First-principles data

monoclinic HfO2 (P21/c), N on O's site next to a vacancy of O, on the O site with 3 Hf neighbours at a mean 2.08 Å and the O site with 3 Hf neighbours at a mean 2.08 Å, net spin 0 μB at charge +3 and 1 μB at charge +2, in a metastable form at charge +2 by DD-r2SCAN (remark: one charge is never the lowest (negative U); such values missed their lab check) → vertical emission energy for radiative electron capture at charge state +3 1.18 eV, vertical photoionization energy for electron emission from charge state +2 3.71 eV
diamond (carbon), substitutional Zn atom (ZnC), net spin 2 μB at charge 0 and 1 μB at charge -1 by HISS (remark: the spin is unsure; such values missed their lab check) → vertical emission energy for radiative electron capture at charge state 0 3.63 eV, vertical photoionization energy for electron emission from charge state -1 4.00 eV, Eem for hole capture at q = -1 (vertical, if radiative) 2.02 eV, vertical valence-band-to-defect transition energy, initial charge 0 2.39 eV
HfZrO4 (Pc), Sc on Hf's site next to interstitial H, net spin 1 μB at charge +1 and 0 μB at charge 0, in a metastable form at charge +1 by HSE06 hybrid DFT (remark: such energies were too low in their lab check) → vertical emission energy for radiative electron capture at charge state +1 3.83 eV
BN (F-43m), interstitial H, net spin 1 μB at charge 0 and 0 μB at charge -1, in a metastable form at charge 0 by HISS (remark: such values missed their lab check) → vertical emission energy for radiative electron capture at charge state 0 1.03 eV, vertical photoionization energy for electron emission from charge state -1 4.52 eV, Eem for hole capture at q = -1 (vertical, if radiative) 2.13 eV, vertical valence-band-to-defect transition energy, initial charge 0 5.62 eV
β-gallium oxide (C2/m, No. 12), H interstitial paired with C on the O site (Hᵢ–C_O), on the O site with 3 Ga neighbours at a mean 1.91 Å, net spin 0 μB at charge +1 and 1 μB at charge 0, in a metastable form at charge +1 by HISS (remark: a lower electronic state was found; one charge is never the lowest (negative U); the host also self-traps holes; such values missed their lab check) → Eem for hole capture at q = 0 (vertical, if radiative) 0.52 eV
diamond cubic Si (Fd-3m), Bi on Si's site next to interstitial N, net spin 1 μB at charge +1 and 0 μB at charge 0 by HISS (remark: such values missed their lab check) → vertical emission energy for radiative electron capture at charge state +1 0.33 eV, vertical photoionization energy for electron emission from charge state 0 1.26 eV, Eem for hole capture at q = 0 (vertical, if radiative) 0.16 eV, vertical valence-band-to-defect transition energy, initial charge +1 1.09 eV
w-aluminum nitride, Pd on the Al site (PdAl), net spin 3 μB at charge 0 and 2 μB at charge -1 by r2SCAN meta-GGA (remark: such energies were too low in their lab check) → vertical emission energy for radiative electron capture at charge state 0 2.24 eV, vertical photoionization energy for electron emission from charge state -1 3.32 eV, Eem for hole capture at q = -1 (vertical, if radiative) 1.59 eV, vertical valence-band-to-defect transition energy, initial charge 0 2.67 eV
rutile titanium dioxide (P4₂/mnm, No. 136), Au on the Ti site (AuTi), net spin 1 μB at charge -2 and 0 μB at charge -3, in a metastable form at charge -2 by DD-r2SCAN (remark: depends on the cell's size; a lower state was found; such values missed their lab check) → vertical emission energy for radiative electron capture at charge state -2 0.28 eV, vertical photoionization energy for electron emission from charge state -3 1.62 eV
sphalerite-type cadmium telluride, Ru on the Cd site (RuCd), net spin 1 μB at charge +1 and 2 μB at charge 0, in a metastable form at charge 0 by DD-r2SCAN (remark: a lower electronic state was found; such values missed their lab check) → vertical emission energy for radiative electron capture at charge state +1 0.84 eV, vertical photoionization energy for electron emission from charge state 0 1.42 eV, Eem for hole capture at q = 0 (vertical, if radiative) 0.38 eV, vertical valence-band-to-defect transition energy, initial charge +1 0.96 eV
gallium antimonide-I, O on the Sb site (OSb), net spin 0 μB at charge +1 and 1 μB at charge 0 by DD-r2SCAN (remark: one charge is never the lowest (negative U); such values missed their lab check) → vertical emission energy for radiative electron capture at charge state +1 0.08 eV, vertical photoionization energy for electron emission from charge state 0 0.62 eV, Eem for hole capture at q = 0 (vertical, if radiative) 0.08 eV, vertical valence-band-to-defect transition energy, initial charge +1 0.62 eV
4H-silicon carbide (P6₃mc, No. 186), C self-interstitial paired with Mg on the Si site (Cᵢ–Mg_Si), on the quasi-cubic site of Si, net spin 1 μB at charge +1 and 0 μB at charge 0, in a metastable form at charge 0 by HISS (remark: it has rearranged away from the named sites; such values missed their lab check) → vertical emission energy for radiative electron capture at charge state +1 1.47 eV, vertical photoionization energy for electron emission from charge state 0 3.02 eV, Eem for hole capture at q = 0 (vertical, if radiative) 0.66 eV, vertical valence-band-to-defect transition energy, initial charge +1 2.21 eV
m-zirconia, Y on the Zr site (YZr), net spin 1 μB at charge 0 and 0 μB at charge -1 by HSE06 hybrid DFT (remark: the same atoms are lower as another defect; such energies were too low in their lab check) → vertical emission energy for radiative electron capture at charge state 0 3.49 eV